{"formula": "monoclinic hafnium oxide", "case": "Al_Hf-N_O pair, charge -1, spin 1/2, on the O site with 3 Hf at a mean 2.08 Å, about C1 symmetry, nucleus: Hf with 6 O at 2.04 to 2.27 Å and 1 N at 2.20 Å, 2.2 Å from the atom with the most spin", "xc": "DD-PBE0 on HSE06 geometries", "remark": "this charge is never the stable one; the isotropic part lacks core polarization", "isotropic component of the ¹⁷⁷Hf hyperfine tensor [MHz]": -23.6, "¹⁷⁷Hf dipolar HFC A_dip (A∥ = A_iso + 2A_dip) [MHz]": -0.72}